Simulation summary

Calculations on a C atom (bonded to O and Ru, and to 3 Ru of the surface; one of 3 alike) of intact adsorbed tricarbonyl(2,3-dimethylbutadiene)ruthenium on 0.25 ML O(hcp)/Ru(0001)-(2×2) (surface concentration Γ = 0.99 nm⁻²) with r2SCAN+rVV10 (remark: at best metastable, as a reacted form is lower) yield a bond length C-O of 1.24 Å, a bond length C-Ru of 2.00 Å, a shortest bond length C-Ru (to the surface) of 2.17 Å, a longest bond length C-Ru (to the surface) of 2.22 Å and a height above the adsorbate-free surface's top heavy atom of 0.5 Å.
Calculations on the reaction CoH(PF3)* → CoH* + PF3* on Co/Si-terminated CoSi(100) with rev-vdW-DF2 (remark: this method missed its lab check; no saddle, as the path falls straight to the products; the top lies below the separated reactants or products) yield an energy of the proposed path's top above the adsorbed reactant of 0.03 eV.
With DFT-r2SCAN, we obtain for an O atom (bonded to 3 Ga; 2.89 Å from the defect) at interstitial H (charge -1; as a hydroxyl; nearest metals Ga at 2.5 Å, Ga at 2.5 Å, Ga at 2.8 Å, Ga at 3.0 Å and Ga at 3.0 Å) in amorphous Ga$_{2}$O$_{3}$ (a-Ga$_{2}$O$_{3}$) (remark: not checked against measurements; a learned potential made the glass; metals trap two of the electrons, and in HSE06 such forms are almost never as stable as charge +1; includes a lasting rearrangement of the glass; without the cell's charged background, about 0.2 eV higher per unit of positive charge; with the core hole its sign may differ) an initial-state O 1s binding-energy shift (relative to its element's mean in the defect-free film) of 0.25 eV and an initial-state O 1s binding-energy shift (relative to the same atom without the defect) of -0.09 eV.
With r2SCAN ΔSCF on r2SCAN+rVV10 geometries, we obtain for a C atom (in CH3Al; bonded to 3 H and Al) of the adsorbed product of the step N-H* + N-AlMe2* → (N)2AlMe* + CH4 (earlier: AlMe3 monomer binds at N-H and loses Me as CH4) on AlN(10$\bar{1}$0) slab with each top Al terminated by a single NH$_{2}$ and each top N by a single H (surface concentration Γ = 1.08 nm⁻²) (remark: its lab check passed, but had no case like this; the product may have lower forms) a core-level C 1s binding energy (from the vacuum level of the adsorbate-free surface, calibrated to one measured line) of 287.95 eV.
With r2SCAN+rVV10 on rev-vdW-DF2 geometries, we obtain for an ordered monolayer of the phosphonic acid C2H7O3P (R-PO(OH)2 → RPO3H* + ½ H2, R = ethyl) on pristine W(110) (4.72 × 10¹⁴ molecules/cm², 1 per cell) (remark: not checked against measurements) a reaction energy per molecule (from the uncoated surface and the gas, negative if favourable) of -3.17 eV and a work function of the uncoated surface of 5.02 eV.
With LAK on r2SCAN geometries, we obtain for a Ga atom (bonded to 5 O; 2.85 Å from the defect) at interstitial H (charge -1; as a hydroxyl; nearest metals Zn at 2.6 Å, In at 2.8 Å, Ga at 2.9 Å, Ga at 2.9 Å and In at 3.1 Å) in InGaZnO$_{4}$ (amorphous, low density, 5.53 g/cm³) (remark: such values missed their lab check; a learned potential made the glass; it may ionize in a larger cell; metals trap two of the electrons, and in HSE06 such forms are almost never as stable as charge +1) a quadrupole coupling C_Q of ⁷¹Ga of -16.1 MHz.
Calculations on an O atom (bonded to 2 In, 1 Ga and 1 Zn at 2.03 to 2.18 Å) in amorphous oxide with a metal composition of In:Ga:Zn = 2:1:2 (melt-quench model no. 1, without defects) with HSE06 on r2SCAN geometries (remark: such values missed their lab check; a learned potential made the glass) yield a quadrupole coupling C_Q of ¹⁷O of -3.12 MHz.
Calculations on a free-standing 1.12 nm thick (111) film of RuAl in Pm-3m (13 atomic layers, both faces Al-terminated, with 6.5 Cl atoms/nm² adsorbed in an ordered layer on the top face) with DFT-r2SCAN yield a relaxed interlayer spacing (layers 1 and 2 from the top) of 0.676 Å, a relaxed interlayer spacing (layers 2 and 3 from the top) of 0.972 Å and a relaxed interlayer spacing (layers 3 and 4 from the top) of 0.820 Å.
Calculations on a Zn atom (bonded to 5 O; 3.81 Å from the defect) at interstitial H (charge -1; as H on metal; nearest metals Ga at 1.6 Å, Zn at 2.0 Å, Zn at 2.8 Å, Zn at 2.9 Å and Zn at 3.1 Å) in amorphous Ga-Zn oxide (Ga:Zn = 1:5) with HSE06 on r2SCAN geometries (remark: such values missed their lab check; a learned potential made the glass; usually not the lowest form at this charge; includes a lasting rearrangement of the glass) yield a quadrupole coupling C_Q of ⁶⁷Zn of 18.6 MHz.
Calculations on the reaction Al(NMe2)* + 2 F* → Al vacancy + AlF2(NMe2)(g) at a top Al atom (originally bonded to 5 F) on alpha-AlF$_{3}$(11$\bar{2}$0) (1.39 nm² supercell) with ωB97M-V//r2SCAN+rVV10 (remark: not checked against measurements) yield a desorption energy of the etch product of 4.32 eV.
With rev-vdW-DF2, we obtain for SiOCH(CH2N(CH3)2)(CH3) adsorbed on Si-terminated NiSi2(111) a net Bader charge on the adsorbate of -0.40 e, a work function change on adsorption (one adsorbate per 1.15 nm²) of -1.40 eV and a highest harmonic wavenumber of the adsorbate of 3032 cm-1.
Calculations on a Zn atom (bonded to 4 O at 1.90 to 2.04 Å) (the lower in coupling of 2 such) in amorphous oxide with a metal composition of In:Ga:Zn = 1:3:6 (melt-quench model no. 1, without defects) with r2SCAN with semicore states (remark: such values missed their lab check; a learned potential made the glass) yield a quadrupole coupling C_Q of ⁶⁷Zn of 24.9 MHz.
Calculations on gamma-TiCu in P4/nmm with PBEsol + Boltzmann transport with electron-phonon scattering (remark: the same calculation in r2SCAN missed its lab check) yield a phonon-limited resistivity at 295 K (along a) of 15.0 μΩ cm, a phonon-limited resistivity at 295 K (along c) of 19.8 μΩ cm, a phonon-limited resistivity at 295 K (from the conductivity's mean over directions) of 16.3 μΩ cm and an electron mean free path at 295 K, as ρλ over the phonon-limited resistivity of 6.56 nm.
Calculations on the T2 (I3) stacking fault on (0001) in CdS in P6$_{3}$mc (periodic images 54 Å apart) with HSE06 on r2SCAN geometries yield a computed band gap narrowing of 0.021 eV, a valence band edge relative to the perfect crystal's of 0.007 eV, a conduction band edge relative to the perfect crystal's of -0.014 eV and a computed band gap without the fault of 2.194 eV.
With r2SCAN+rVV10, we obtain for the reaction N-H* + SiH3(NiPr2) → N-SiH3* + HNiPr2 (first ligand exchange) on α-cristobalite SiO2(101) with 4.9 NH2 per nm² (1.63 nm² cell) (remark: the surface is metastable, as it has a lower form) a highest occupied level of the slab (after the step, with any gaseous product gone, relative to vacuum) of -6.15 eV, a lowest unoccupied level of the slab (after the step, with any gaseous product gone, relative to vacuum) of -0.67 eV and a change in the cell's outward dipole (after the step, with any gaseous product gone, from the surface before the step) of -0.23 e Å.
With LAK on r2SCAN geometries, we obtain for a Zn atom (bonded to 4 O; 3.74 Å from the defect) at an O vacancy holding one H (charge -1; as H on metal; the missing O was bonded to 4 Zn; nearest metals Zn at 1.5 Å, Zn at 1.7 Å, In at 2.1 Å, Zn at 2.7 Å and Zn at 3.3 Å) in amorphous oxide with a metal composition of In:Ga:Zn = 1:1:4 (remark: such values missed their lab check; a learned potential made the glass; it may ionize in a larger cell; metals trap two of the electrons, and in HSE06 such forms are almost never as stable as charge +1) a quadrupole coupling C_Q of ⁶⁷Zn of -15.0 MHz.
With harmonic transition-state theory on r2SCAN+rVV10//rev-vdW-DF2, we obtain for the reaction Mo(NH)F4* → Mo(NH)F3* + F* on Mo/N-terminated β-Mo2N(001) (remark: the same calculation in rev-vdW-DF2 missed its lab check on barriers) a log10 of the forward rate constant in s⁻¹ (200 °C) of 6.0, a log10 of the forward rate constant in s⁻¹ (300 °C) of 7.3, a log10 of the forward rate constant in s⁻¹ (400 °C) of 8.2 and a log10 of the backward rate constant in s⁻¹ (300 °C, per site at unit coverages) of 3.3.
Calculations on the gas-phase dissociative ionization e⁻ + Zr(NH2)(NMe2) → Zr(NMe2) + NH2⁺ + 2 e⁻ with r2SCAN-D4//ωB97X-D3(BJ) (remark: not checked against measurements; a ground state's spin is unsure) yield a thermochemical threshold energy at 0 K of 15.39 eV.
Calculations on a Ga atom (bonded to 5 O at 1.88 to 2.01 Å) (the higher in coupling of 2 such) in amorphous Ga-Zn oxide (Ga:Zn = 5:1) (defect-free, quenched sample 1) with DFT-r2SCAN (remark: such values missed their lab check; a learned potential made the glass) yield a quadrupole coupling C_Q of ⁷¹Ga of 21.1 MHz and a field-gradient asymmetry η of 0.24.
With B2GP-PLYP-D3(BJ)//ωB97X-D3(BJ), we obtain for the gas-phase dissociation Zr(NH2)2(NMe2) → Zr(NH2)(NMe2) + NH2 (remark: not checked against measurements; a ground state's spin is unsure) a bond dissociation energy at 0 K of 4.55 eV.
With PBE0-D3(BJ)//ωB97X-D3(BJ), we obtain for the gas-phase dissociative ionization e⁻ + Cu(acac)(NCMe) → Cu(NCMe) + acac⁺ (rearranged) + 2 e⁻ (NCMe: acetonitrile, acac: acetylacetonato) (remark: not checked against measurements) a thermochemical threshold energy at 0 K of 12.45 eV.
With RPA@PBEsol//r2SCAN+rVV10, we obtain for the reaction O(surface) + 2 HCl(g) → 2 Cl(surface) + H2O(g) on initially bare α-Al2O3(0001), after replacing 7.3 O per nm² by 2 Cl each (1.37 nm² cell) (remark: not checked against measurements; a rebuilt layer, which a real surface needn't reach) a mean reaction energy (from zero up to this coverage) of -0.35 eV.
Calculations on gaseous Rh(OMe) (name: methoxorhodium) with ωB97M-V//ωB97X-D3(BJ) (remark: a ground state's spin is unsure; spin-contaminated) yield a Rh 5s share of the extra electron's orbital in the relaxed anion of 78 %, a Rh 4d share of the extra electron's orbital in the relaxed anion of 14 %, a share of the extra electron's orbital in the relaxed anion that lies outside the free atoms' occupied shells of 7 % and a root-mean-square radius of the extra electron's orbital in the relaxed anion of 2.3 Å.
Calculations on the reaction H2O(g) → OH* + H* (dissociative adsorption) at the two atoms of one dimer (bare Ge and bare Ge) on clean Si(001)-(2×1) (2.36 nm² supercell) with r2SCAN+rVV10 (remark: not checked against measurements) yield a reaction energy (from the separated reactants to the product) of -1.32 eV.